Relaxed structures from a DFT study of these cases:
- the reaction Zr(OH)3* + F* + H2O(g) → Zr(OH)4* + HF(g) at a top Zr atom (originally bonded to 6 F) on β-ZrF4(100)
- the reaction Zr(OH)4* → Zr vacancy + Zr(OH)4(g) at a top Zr atom (originally bonded to 6 F) on β-ZrF4(100)
- the reaction Zr* + 4 F* → Zr vacancy + ZrF4(g) at a top Zr atom (originally bonded to 6 F) on β-ZrF4(100)
- the reaction Zr* + 4 F* + 4 H2O(g) → Zr vacancy + Zr(OH)4(g) + 4 HF(g) at a top Zr atom (originally bonded to 6 F) on β-ZrF4(100)
- the etch reaction ZrF4(s) + 4 H2O(g) → Zr(OH)4(g) + 4 HF(g) of bulk ZrF4 (C2/c)
- a top Zr atom (originally bonded to 6 F) carrying 3 OH (the surface has 3 F fewer) on β-ZrF4(100)
- a top Zr atom (originally bonded to 6 F) carrying 4 OH (the surface has 4 F fewer) on β-ZrF4(100)

They can include metastable forms and reference structures, such as a clean host or a free molecule. Learned potentials proposed many of the starting structures, and made any amorphous part.

A slab (F124H4O4Zr32), relaxed in r2SCAN+rVV10 with the first 54 atoms held:
164
Lattice="12.5928 0 0 3.1541 12.1914 0 0 0 32.5" pbc="T T F"
F 8.293 0.229 6.013
F 3.203 1.425 6
F 3.574 6.325 6.014
F 11.076 7.521 6
F 10.513 4.226 6.604
F 6.764 6.041 6.618
F 5.794 10.322 6.604
F 14.638 12.137 6.618
F 1.495 4.386 6.896
F 9.369 10.482 6.896
F 5.878 0.895 7.079
F 13.751 6.991 7.079
F 4.005 3.724 7.285
F 11.879 9.819 7.285
Zr 4.113 1.719 7.613
Zr 2.83 5.574 7.57
Zr 11.987 7.815 7.613
Zr 10.704 11.67 7.57
F 10.845 2.102 8.087
F 6.126 8.197 8.088
F 8.74 5.354 8.188
F 4.021 11.45 8.188
F 11.486 5.972 8.32
F 6.767 12.068 8.32
F 4.787 5.819 8.4
F 12.66 11.915 8.4
Zr 11.532 0.152 8.48
Zr 10.416 4.125 8.471
Zr 6.812 6.248 8.48
Zr 5.697 10.221 8.471
F 7.436 0.999 9.049
F 2.662 2.151 9
F 2.717 7.094 9.049
F 10.536 8.247 9.001
F 0.376 1.393 9.327
F 5.309 2.244 9.284
F 8.855 3.015 9.265
F 12.305 3.808 9.312
F 6.688 4.335 9.289
F 8.249 7.488 9.327
F 13.182 8.34 9.285
F 4.135 9.111 9.265
F 7.586 9.904 9.312
F 14.561 10.431 9.289
F 2.225 4.56 9.396
F 10.1 10.656 9.396
F 10.72 0.757 10.428
Zr 7.088 2.545 10.386
Zr 1.327 2.974 10.4
F 10.132 5.055 10.414
F 6.001 6.853 10.428
Zr 2.369 8.641 10.386
Zr 9.201 9.069 10.4
F 5.413 11.15 10.414
F 6.175 0.955 11.428
F 1.831 1.188 11.447
F 14.105 7.045 11.441
F 9.702 7.293 11.444
F 8.628 1.637 11.494
F 12.272 2.455 11.542
F 3.117 3.334 11.457
F 8.024 4.06 11.458
F 3.931 7.745 11.486
F 10.95 9.444 11.525
F 3.314 10.148 11.472
F 8.675 10.746 11.529
F 5.625 3.457 11.572
F 13.395 4.621 11.571
F 7.552 8.565 11.559
F 13.504 9.587 11.555
Zr 9.382 5.397 12.341
Zr 4.664 11.482 12.342
F 12.21 0.093 12.376
Zr 10.605 1.467 12.362
F 10.281 3.489 12.373
F 7.499 6.203 12.363
Zr 5.888 7.559 12.373
F 5.566 9.587 12.416
F 5.102 5.683 12.766
F 11.384 5.687 12.752
F 6.68 11.773 12.79
F 12.964 11.783 12.755
F 2.704 5.21 13.082
F 12.487 7.889 13.082
Zr 8.698 12.082 13.142
F 4.584 1.785 13.238
Zr 4.278 3.815 13.164
Zr 13.392 5.997 13.167
Zr 12.19 9.911 13.192
F 10.565 11.262 13.164
F 1.514 0.643 13.944
F 6.936 1.311 13.875
F 2.552 2.888 13.923
F 9.328 1.799 13.994
F 11.834 1.927 14.025
F 8.618 4.348 14.015
F 9.391 6.774 13.966
F 2.16 7.315 14.044
F 4.551 7.88 13.974
F 8.391 10.093 13.996
F 6.204 3.689 14.076
F 13.065 4.159 14.146
F 7.074 7.955 14.091
F 10.614 8.918 14.146
F 14.111 9.712 14.094
F 3.901 10.449 14.076
F 5.023 0.114 15.112
Zr 0.966 2.307 15.143
Zr 7.806 2.736 15.096
F 4.094 4.552 15.121
F 12.614 6.401 15.076
F 12.078 10.743 15.11
Zr 8.851 8.413 15.156
Zr 3.111 8.79 15.17
H 3.865 12.06 15.733
F 2.789 1.48 15.991
F 6.032 2.195 16.149
F 9.556 3.204 16.132
F 4.923 9.24 16.111
O 0.317 0.609 16.219
F 8.181 0.953 16.181
F 8.062 6.734 16.2
F 3.525 7.009 16.238
F 9.763 10.076 16.243
F 13.946 8.299 16.265
F 1.876 3.781 16.359
F 10.411 7.579 16.352
F 12.113 2.973 16.472
F 7.331 4.208 16.507
F 7.492 9.109 16.518
F 2.743 10.278 16.586
Zr 4.508 1.07 17.003
Zr 12.352 7.219 17.047
F 6.724 11.407 16.95
Zr 3.331 5.083 17.077
Zr 11.258 11.257 17.052
F 13.292 11.828 17.147
F 11.485 5.34 17.172
F 5.365 5.648 17.23
F 11.974 9.31 17.334
F 4.147 3.16 17.407
F 14.068 6.012 17.352
F 6.214 0.018 17.559
Zr 10.703 3.494 17.948
Zr 7.297 5.724 17.893
Zr 5.978 9.645 17.958
Zr 15.21 11.827 18.012
F 9.206 5.131 18.194
F 6.895 7.612 18.447
O 4.634 11.32 18.44
O 11.744 1.599 18.639
F 9.193 2.511 18.613
F 4.481 8.659 18.635
H 5.232 12.061 18.644
F 3.774 0.981 18.772
F 3.391 5.177 18.949
F 12.266 7.24 18.927
F 11.399 11.308 18.93
F 7.097 10.148 19.4
F 6.816 4.894 19.513
O 14.497 10.965 19.536
H 11.536 1.615 19.585
F 11.41 4.094 19.603
H 13.956 10.505 20.178

A slab (F124H4O4Zr32), relaxed in r2SCAN+rVV10 with the first 54 atoms held:
164
Lattice="12.5928 0 0 3.1541 12.1914 0 0 0 32.5" pbc="T T F"
F 8.293 0.229 6.013
F 3.203 1.425 6
F 3.574 6.325 6.014
F 11.076 7.521 6
F 10.513 4.226 6.604
F 6.764 6.041 6.618
F 5.794 10.322 6.604
F 14.638 12.137 6.618
F 1.495 4.386 6.896
F 9.369 10.482 6.896
F 5.878 0.895 7.079
F 13.751 6.991 7.079
F 4.005 3.724 7.285
F 11.879 9.819 7.285
Zr 4.113 1.719 7.613
Zr 2.83 5.574 7.57
Zr 11.987 7.815 7.613
Zr 10.704 11.67 7.57
F 10.845 2.102 8.087
F 6.126 8.197 8.088
F 8.74 5.354 8.188
F 4.021 11.45 8.188
F 11.486 5.972 8.32
F 6.767 12.068 8.32
F 4.787 5.819 8.4
F 12.66 11.915 8.4
Zr 11.532 0.152 8.48
Zr 10.416 4.125 8.471
Zr 6.812 6.248 8.48
Zr 5.697 10.221 8.471
F 7.436 0.999 9.049
F 2.662 2.151 9
F 2.717 7.094 9.049
F 10.536 8.247 9.001
F 0.376 1.393 9.327
F 5.309 2.244 9.284
F 8.855 3.015 9.265
F 12.305 3.808 9.312
F 6.688 4.335 9.289
F 8.249 7.488 9.327
F 13.182 8.34 9.285
F 4.135 9.111 9.265
F 7.586 9.904 9.312
F 14.561 10.431 9.289
F 2.225 4.56 9.396
F 10.1 10.656 9.396
F 10.72 0.757 10.428
Zr 7.088 2.545 10.386
Zr 1.327 2.974 10.4
F 10.132 5.055 10.414
F 6.001 6.853 10.428
Zr 2.369 8.641 10.386
Zr 9.201 9.069 10.4
F 5.413 11.15 10.414
F 6.193 0.944 11.42
F 14.086 7.051 11.444
F 9.712 7.288 11.441
F 1.833 1.193 11.453
F 8.634 1.639 11.491
F 3.104 3.337 11.477
F 8.029 4.056 11.462
F 13.393 4.637 11.547
F 3.92 7.744 11.501
F 10.943 9.448 11.533
F 13.481 9.579 11.543
F 3.306 10.153 11.454
F 8.674 10.744 11.538
F 12.28 2.459 11.565
F 5.626 3.462 11.562
F 7.572 8.553 11.566
Zr 9.386 5.397 12.342
Zr 4.662 11.481 12.343
F 12.208 0.093 12.361
Zr 10.606 1.465 12.365
F 10.288 3.488 12.385
F 7.497 6.195 12.372
Zr 5.891 7.559 12.372
F 5.579 9.576 12.363
F 5.084 5.683 12.739
F 11.389 5.684 12.756
F 6.669 11.77 12.802
F 12.96 11.784 12.758
F 2.689 5.176 13.106
F 12.481 7.882 13.137
Zr 8.692 12.087 13.14
F 4.591 1.784 13.175
Zr 4.288 3.817 13.166
Zr 13.399 5.99 13.164
Zr 12.187 9.911 13.188
F 10.568 11.27 13.194
F 6.916 1.317 13.878
F 1.481 0.647 13.967
F 9.309 1.801 13.985
F 2.627 2.854 14.012
F 8.623 4.353 14.023
F 9.402 6.78 13.965
F 2.194 7.321 13.994
F 4.617 7.875 14.006
F 14.114 9.719 14.029
F 8.386 10.123 14.023
F 3.926 10.405 13.997
F 11.801 1.856 14.079
F 6.208 3.691 14.065
F 13.074 4.062 14.059
F 7.103 7.963 14.08
F 10.598 8.942 14.142
F 4.959 0.171 15.099
Zr 0.96 2.304 15.134
Zr 7.803 2.737 15.095
F 4.127 4.606 15.111
F 12.662 6.284 15.087
Zr 3.117 8.816 15.143
F 12.125 10.722 15.145
Zr 8.85 8.417 15.151
F 2.673 1.449 16.118
F 9.545 3.183 16.143
F 13.874 8.254 16.147
F 8.152 0.937 16.157
F 6.027 2.211 16.152
F 8.091 6.741 16.214
F 4.839 9.332 16.176
H 14.161 10.453 16.206
F 0.26 0.737 16.306
F 1.875 3.838 16.3
F 3.504 7.051 16.254
F 10.438 7.593 16.326
F 9.75 10.076 16.267
F 12.113 3.054 16.448
O 15.1 10.369 16.437
F 7.328 4.224 16.494
F 7.451 9.097 16.491
Zr 4.492 1.096 17.002
Zr 12.351 7.21 17.049
F 6.79 11.402 16.99
Zr 3.331 5.114 17.055
Zr 11.231 11.269 17.085
F 11.458 5.361 17.213
F 5.368 5.688 17.203
F 13.233 11.903 17.225
F 12.002 9.335 17.339
F 4.127 3.179 17.368
F 14.069 6.032 17.393
F 6.201 0.047 17.56
Zr 7.291 5.726 17.893
Zr 10.701 3.478 17.955
Zr 6.004 9.655 17.975
Zr 15.265 11.805 17.995
F 9.186 5.111 18.217
O 4.672 11.37 18.417
F 6.909 7.622 18.455
O 11.73 1.584 18.622
F 9.19 2.498 18.623
H 5.28 12.103 18.622
F 4.504 8.705 18.69
F 3.796 1.013 18.787
F 3.424 5.181 18.928
F 12.276 7.29 18.928
F 11.323 11.277 18.966
F 7.097 10.159 19.435
F 6.764 4.882 19.49
O 14.53 10.92 19.493
H 11.486 1.573 19.559
F 11.415 4.077 19.608
H 13.934 10.435 20.065

A slab (F124H4O4Zr32), relaxed in r2SCAN+rVV10 with the first 54 atoms held:
164
Lattice="12.5928 0 0 3.1541 12.1914 0 0 0 32.5" pbc="T T F"
F 8.293 0.229 6.013
F 3.203 1.425 6
F 3.574 6.325 6.014
F 11.076 7.521 6
F 10.513 4.226 6.604
F 6.764 6.041 6.618
F 5.794 10.322 6.604
F 14.638 12.137 6.618
F 1.495 4.386 6.896
F 9.369 10.482 6.896
F 5.878 0.895 7.079
F 13.751 6.991 7.079
F 4.005 3.724 7.285
F 11.879 9.819 7.285
Zr 4.113 1.719 7.613
Zr 2.83 5.574 7.57
Zr 11.987 7.815 7.613
Zr 10.704 11.67 7.57
F 10.845 2.102 8.087
F 6.126 8.197 8.088
F 8.74 5.354 8.188
F 4.021 11.45 8.188
F 11.486 5.972 8.32
F 6.767 12.068 8.32
F 4.787 5.819 8.4
F 12.66 11.915 8.4
Zr 11.532 0.152 8.48
Zr 10.416 4.125 8.471
Zr 6.812 6.248 8.48
Zr 5.697 10.221 8.471
F 7.436 0.999 9.049
F 2.662 2.151 9
F 2.717 7.094 9.049
F 10.536 8.247 9.001
F 0.376 1.393 9.327
F 5.309 2.244 9.284
F 8.855 3.015 9.265
F 12.305 3.808 9.312
F 6.688 4.335 9.289
F 8.249 7.488 9.327
F 13.182 8.34 9.285
F 4.135 9.111 9.265
F 7.586 9.904 9.312
F 14.561 10.431 9.289
F 2.225 4.56 9.396
F 10.1 10.656 9.396
F 10.72 0.757 10.428
Zr 7.088 2.545 10.386
Zr 1.327 2.974 10.4
F 10.132 5.055 10.414
F 6.001 6.853 10.428
Zr 2.369 8.641 10.386
Zr 9.201 9.069 10.4
F 5.413 11.15 10.414
F 6.201 0.957 11.443
F 9.714 7.296 11.448
F 1.825 1.19 11.454
F 8.639 1.643 11.492
F 3.105 3.329 11.474
F 8.027 4.056 11.466
F 14.097 7.066 11.479
F 3.925 7.743 11.49
F 10.984 9.448 11.459
F 13.493 9.59 11.527
F 3.306 10.149 11.473
F 8.685 10.736 11.548
F 12.279 2.455 11.554
F 5.626 3.478 11.557
F 13.395 4.634 11.561
F 7.56 8.554 11.556
Zr 9.386 5.395 12.334
F 12.214 0.095 12.388
Zr 10.612 1.468 12.37
F 10.294 3.491 12.371
F 7.497 6.199 12.373
Zr 5.881 7.563 12.372
F 5.574 9.585 12.379
Zr 4.665 11.481 12.35
F 5.095 5.69 12.757
F 11.394 5.687 12.759
F 6.676 11.789 12.768
F 12.97 11.785 12.765
F 2.696 5.187 13.085
Zr 12.179 9.903 13.132
F 10.572 11.287 13.133
F 4.609 1.796 13.176
Zr 4.29 3.82 13.158
Zr 13.396 5.979 13.195
F 12.499 7.886 13.162
Zr 8.689 12.09 13.163
F 10.5 8.921 13.942
F 1.516 0.637 13.975
F 6.907 1.289 13.964
F 9.31 1.814 13.979
F 2.633 2.836 14.003
F 8.656 4.339 14.03
F 9.391 6.737 13.96
F 4.554 7.894 13.994
F 14.14 9.72 14.023
F 8.347 10.167 14.035
F 11.829 1.908 14.064
F 6.222 3.68 14.071
F 13.101 4.082 14.099
F 2.157 7.285 14.103
F 7.08 8.003 14.058
F 3.96 10.418 14.063
F 4.893 0.204 15.121
Zr 7.819 2.764 15.109
F 4.122 4.598 15.083
F 12.621 6.305 15.122
Zr 8.865 8.409 15.103
F 12.045 10.609 15.065
Zr 0.998 2.278 15.154
Zr 3.088 8.842 15.162
F 8.015 6.797 16.137
F 12.758 0.709 16.216
F 8.222 0.956 16.159
F 2.667 1.435 16.191
F 6.085 2.256 16.241
F 9.591 3.104 16.188
F 10.487 7.619 16.211
F 13.854 8.376 16.24
F 4.9 9.149 16.245
F 9.812 10.036 16.155
F 1.918 3.834 16.278
F 3.476 7.082 16.304
F 12.187 3.095 16.497
F 7.462 4.287 16.485
F 7.554 9.197 16.496
F 2.783 10.323 16.52
F 13.311 11.659 16.917
Zr 3.361 5.13 17.049
Zr 11.292 11.243 16.975
Zr 4.539 1.15 17.054
F 5.385 5.567 17.131
Zr 12.346 7.243 17.068
F 6.719 11.479 17.178
F 11.271 5.438 17.256
F 14.025 6.019 17.327
F 4.1 3.183 17.404
F 9.393 12.136 17.403
F 11.893 9.328 17.509
Zr 10.773 3.506 17.912
Zr 7.355 5.811 17.949
Zr 6.091 9.666 17.894
Zr 15.164 11.904 18.027
F 6.2 7.646 18.242
O 10.602 1.523 18.395
F 9.042 4.363 18.479
O 4.428 10.659 18.548
H 9.768 1.084 18.63
F 8.701 6.965 18.665
F 11.554 11.788 18.802
F 4.389 1.076 18.926
F 3.399 5.29 18.919
F 12.331 7.222 18.948
O 0.635 0.955 18.96
F 11.994 3.771 19.346
H 4.67 11.222 19.305
O 14.273 10.958 19.416
H 0.447 1.71 19.525
F 6.62 5.023 19.498
F 7.017 9.955 19.516
H 13.527 10.582 19.884
